Crystal  Symmetry  System  Functional  Remark  Result
HfSiO4  I41/amd  La on Hf's site next to a vacancy of O, charge 0, spin 1/2, about Cs symmetry, nucleus: La with 7 O at 2.30 to 2.46 Å, part of the defect, 3.57 Å from the atom with the most spin  HSE06 hybrid DFT  this charge is never the stable one  integrated spin magnetization in the atom's Voronoi volume 0.078 electrons; site-projected net spin of s character (PAW sphere) 0.003 electrons; net p-electron spin within the atom's projector augmented-wave sphere 0.012 electrons; atomic d spin population ρd (PAW sphere) 0.011 electrons; f-orbital spin population in the atom's PAW sphere 0.003 electrons
4H-CSi  P6_3mc, no. 186  Ga_Si–Mg_Si center, 4H polytype, charge -1, spin 1, on the hexagonal site of Si and the quasi-cubic site of Si, about C1 symmetry, nucleus: Si with 4 C at 1.85 to 1.89 Å, 3.76 Å from the atom with the most spin  r²SCAN on HSE06 geometries  the ground state is unsure  integrated spin magnetization in the atom's Voronoi volume 0.001 electrons
cubic O3Y2  Ia-3, no. 206  Ge_Y–Hf_Y center, charge -1, spin 1/2, on the Y site with 6 O at a mean 2.28 Å and the Y site with 6 O at a mean 2.28 Å, about C1 symmetry, nucleus: Hf with 6 O at 1.97 to 2.22 Å, part of the defect, 3.86 Å from the atom with the most spin  r²SCAN on HSE06 geometries  -  integrated spin magnetization in the atom's Voronoi volume -0.001 electrons
HfO4Zr  Pc, no. 7  Ga_Hf–W_Hf center, polar orthorhombic phase, Hf and Zr in alternate (001) planes, charge -2, spin 3/2, about C1 symmetry, nucleus: W with 6 O at 2.05 to 2.20 Å, part of the defect and with the most spin  DD-PBE0 on HSE06 geometries  -  integrated spin magnetization in the atom's Voronoi volume 2.182 electrons
wurtzite AlN  P63mc  Y on Al's site next to a vacancy of Al, charge -1, spin 1, about Cs symmetry, nucleus: Al with 4 N at 1.86 to 1.90 Å, 1.86 Å from the atom with the most spin, mean of 2 alike  HSE06 hybrid DFT  -  integrated spin magnetization in the atom's Voronoi volume 0.000 electrons; site-projected net spin of s character (PAW sphere) -0.003 electrons; net p-electron spin within the atom's projector augmented-wave sphere -0.005 electrons; atomic d spin population ρd (PAW sphere) 0.004 electrons
monoclinic HfO2  P21/c  F on O's site next to Y on Hf's site, charge -1, spin 1/2, on the O site with 3 Hf at a mean 2.08 Å, about C1 symmetry, nucleus: Hf with 7 O at 2.04 to 2.26 Å, 5.65 Å from the atom with the most spin  r²SCAN on HSE06 geometries  -  integrated spin magnetization in the atom's Voronoi volume 0.013 electrons
BN  F-43m  Co on B's site, charge 0, spin 1, about Cs symmetry, nucleus: B with 4 N at 1.53 to 1.58 Å, 2.6 Å from the atom with the most spin, mean of 2 alike  HSE06 hybrid DFT  -  integrated spin magnetization in the atom's Voronoi volume 0.006 electrons; site-projected net spin of s character (PAW sphere) 0.001 electrons; net p-electron spin within the atom's projector augmented-wave sphere 0.001 electrons
Si2N2O  Cmc21  Ni on Si's site, charge -2, spin 1, about C1 symmetry, nucleus: Si with 1 O at 1.57 Å and 3 N at 1.74 to 1.75 Å, 3.06 Å from the atom with the most spin  HSE06 hybrid DFT  -  integrated spin magnetization in the atom's Voronoi volume 0.005 electrons; site-projected net spin of s character (PAW sphere) 0.002 electrons; net p-electron spin within the atom's projector augmented-wave sphere 0.003 electrons; atomic d spin population ρd (PAW sphere) 0.002 electrons
rutile O2Sn  -  Cd_Sn center, charge 0, spin 1, about D2h symmetry, nucleus: Sn with 6 O at 2.06 Å, 3.72 Å from the atom with the most spin, mean of 4 alike  DD-PBE0 on HSE06 geometries  -  integrated spin magnetization in the atom's Voronoi volume -0.001 electrons
monoclinic O2Zr  P2_1/c, no. 14  Ir_Zr center, charge -2, spin 1/2, about C1 symmetry, nucleus: Zr with 7 O at 2.06 to 2.29 Å and 1 Ir at 2.83 Å, 2.83 Å from the atom with the most spin  PBEsol on HSE06 geometries  this charge is never the stable one  integrated spin magnetization in the atom's Voronoi volume -0.005 electrons
beta-N4Si3  -  C_Si–Hf_Si center, charge +1, spin 1/2, about C1 symmetry, nucleus: Si with 4 N at 1.73 to 1.74 Å, 1.73 Å from the atom with the most spin  DD-PBE0 on HSE06 geometries  -  integrated spin magnetization in the atom's Voronoi volume 0.009 electrons
hexagonal La2O3  -  Hf_La–Y_La center, charge 0, spin 1/2, about C1 symmetry, nucleus: La with 7 O at 2.37 to 3.11 Å, 3.62 Å from the atom with the most spin  PBEsol on HSE06 geometries  -  integrated spin magnetization in the atom's Voronoi volume 0.122 electrons
GaP  -  Cd_Ga–Zn_Ga center, charge -1, spin 1/2, about Cs symmetry, nucleus: P with 4 Ga at 2.35 to 2.37 Å, 3.73 Å from the atom with the most spin, mean of 2 alike  DD-PBE0 on HSE06 geometries  -  integrated spin magnetization in the atom's Voronoi volume 0.026 electrons
Si  -  Au_Si–Fe_i center, charge 0, spin 3/2, about Cs symmetry, nucleus: Si with 3 Si at 2.33 to 2.34 Å, 1 Au at 2.42 Å and 1 Fe at 2.91 Å, 2.91 Å from the atom with the most spin  DD-PBE0 on HSE06 geometries  -  integrated spin magnetization in the atom's Voronoi volume 0.059 electrons
AsGa  -  Be_Ga–V_As center, charge -1, spin 1/2, about Cs symmetry, nucleus: Ga with 3 As at 2.51 to 2.64 Å and 1 Ga at 2.85 Å, 3.55 Å from the atom with the most spin, mean of 2 alike  PBEsol on HSE06 geometries  this charge is never the stable one  integrated spin magnetization in the atom's Voronoi volume 0.045 electrons
C  Fd-3m  Ge on C's site next to Mg on C's site, charge -1, spin 1/2, about Cs symmetry, nucleus: C with 4 C at 1.49 to 1.58 Å, 2.24 Å from the atom with the most spin, mean of 2 alike  r²SCAN on HSE06 geometries  -  integrated spin magnetization in the atom's Voronoi volume 0.019 electrons
low quartz (O2Si)  -  S_O–Sn_Si center, charge +1, spin 1/2, about C1 symmetry, nucleus: Si with 3 O at 1.58 to 1.59 Å and 1 S at 2.17 Å, 2.17 Å from the atom with the most spin  DD-PBE0 on HSE06 geometries  -  integrated spin magnetization in the atom's Voronoi volume 0.000 electrons
zinc-blende SiGe  F-43m  Sn on Ge's site next to a vacancy of Si, an ordered alloy, charge +1, spin 1/2, about Cs symmetry, nucleus: Si with 4 Ge at 2.40 Å, 6.09 Å from the atom with the most spin, mean of 2 alike  PBEsol on HSE06 geometries  sensitive to the k-mesh  integrated spin magnetization in the atom's Voronoi volume 0.013 electrons
corundum (Al2O3)  -  F_O–Zn_Al center, charge -1, spin 1/2, about C1 symmetry, nucleus: Al with 5 O at 1.83 to 2.00 Å, 3.27 Å from the atom with the most spin  DD-PBE0 on HSE06 geometries  this charge is never the stable one  integrated spin magnetization in the atom's Voronoi volume 0.185 electrons
Ge  -  substitutional vanadium, at the measured lattice, charge -1, spin 1, about Td symmetry, nucleus: Ge with 4 Ge at 2.44 to 2.45 Å, 6.19 Å from the atom with the most spin, mean of 12 alike  HSE06 hybrid DFT  -  integrated spin magnetization in the atom's Voronoi volume -0.005 electrons; site-projected net spin of s character (PAW sphere) -0.001 electrons; net p-electron spin within the atom's projector augmented-wave sphere -0.002 electrons
hexagonal GeO2  -  F_O–F_O center, charge -1, spin 1/2, about C1 symmetry, nucleus: F with 1 Ge at 1.73 Å, part of the defect, 2.58 Å from the atom with the most spin  r²SCAN on HSE06 geometries  this charge is never the stable one  integrated spin magnetization in the atom's Voronoi volume 0.042 electrons
monoclinic Ga2O3  -  F_O–Li_Ga center, charge 0, spin 1/2, on the Ga site with 4 O at a mean 1.84 Å and the O site with 3 Ga at a mean 1.91 Å, about C1 symmetry, nucleus: F with 1 Li at 1.93 Å and 2 Ga at 2.02 to 2.03 Å, part of the defect, 3.01 Å from the atom with the most spin  PBEsol on HSE06 geometries  -  integrated spin magnetization in the atom's Voronoi volume 0.001 electrons